(010)-oriented monoclinic ZrTa2C3 surface in C2/c, 4.8 Å film
functional: HSE
remark: doubtful: it includes the strain energy of another functional's geometry
E_surf: 3.52 J/m2